First-principles data

surface-bound CF$_{3}$C(O)CC(CF$_{3}$)O on aluminum-terminated θ-CuAl$_{2}$(001) by rev-vdW-DF2 (remark: this method missed its lab check) -> E$_{f}$ (vs. H$_{2}$O(g), CH$_{4}$(g), HF(g), H$_{2}$(g)) 7.28 eV
Cl on O's site in amorphous In-Ga-Zn oxide (In:Ga:Zn = 4:2:3), at an O site originally bonded to Zn at 2.08 Å, In at 2.11 Å, In at 2.18 Å, In at 2.21 Å, Fermi level at the conduction band minimum, against ½Cl2 and ½O2 by HSE06 hybrid DFT (remark: a learned potential made the glass; not checked against measurements; one site in one model) -> E^f (q = +1) 2.30 eV, E^f (q = -1) 4.07 eV
SiHSiH adsorbed on Rh(111) by optB88-vdW//rev-vdW-DF2 (remark: the same calculation in rev-vdW-DF2 missed its lab check; some starts fell apart, so it may be short-lived) -> formation energy relative to SiH$_{4}$(g) and H$_{2}$(g) -2.90 eV
H2O impurity (one molecule, intact or as two OH) in underdense amorphous InGaZnO$_{4}$ (5.53 g/cm³), at a site beside a void where it rests at charge 0 as two hydroxyls, with O bonded to Ga at 1.94 Å, In at 2.27 Å, and O bonded to Zn at 1.94 Å, In at 2.09 Å, Fermi level at the conduction band minimum, against water vapour by HISS (remark: a learned potential made the glass; not checked against measurements, and a related check on crystals missed; without dispersion; one site in one model) -> E^f (q = 0) -1.74 eV